First-principles data

[r2SCAN+rVV10] Ti diffusion along the coincidence interface of Ru(0001) with two sheets of graphene, matched at 13:16 surface cells, rotated by 13.9°, graphene strained by -1% and -1% (remark: the same calculation in r2SCAN missed its lab check; an idealized interface): segregation energy from its most stable site in bulk Ru (negative if bound) = -0.93 eV
[RPBE] C transport along the (11-22)/[1-100] symmetric tilt grain boundary in hexagonal close-packed Ru (remark: the same calculation in r2SCAN missed its lab check): segregation energy from its most stable site in bulk Ru (negative if bound) = -0.79 eV